{"formula": "gaseous Ni(NH2)2⁺", "case": "doublet, cation of: diamidonickel", "xc": "B2GP-PLYP-D3(BJ)//ωB97X-D3(BJ)", "remark": "a ground state's spin is unsure", "electronic energy of the quartet relative to the doublet [eV]": -0.61}
{"formula": "reaction Cu(dmap)2* → Cu(dmap)* + dmap* on Al-terminated θ-CuAl2(001)", "case": "dmap: 1-dimethylamino-2-propoxide", "xc": "harmonic transition-state theory on optB88-vdW//rev-vdW-DF2", "remark": "the same calculation in rev-vdW-DF2 missed its lab check on barriers; the saddle has no imaginary mode on a rigid slab", "log10 of the forward rate constant in s⁻¹ (200 °C)": 11.3, "log10 of the forward rate constant in s⁻¹ (300 °C)": 11.4, "log10 of the forward rate constant in s⁻¹ (400 °C)": 11.6, "log10 of the backward rate constant in s⁻¹ (300 °C, per site at unit coverages)": 2.1, "log10 of the reaction probability per collision from the gas (300 °C)": 0.0}